DFT results

## NaLaZrTiO$_6$ (P2/m)
PBE results
remark: doubtful: the cell and its end members may not have kept one structure
energy of mixing from NaLaTi2O6 and NaLaZr2O6 in the Cmmm structure: 15.97 meV/atom